DFT results

hybrid DFT (HSE06) run on near-interface N vacancy in SiO2/GaN(1-100), d = 1.8 Å from interface 2 into GaN, NN: 4 Ga (remark: one site in one model; the defect moves or rebonds away from this site; a charge may be bound only by the small cell) finished: shortest distance across the vacancy, Ga-Ga (charge state +3) = 3.10 Å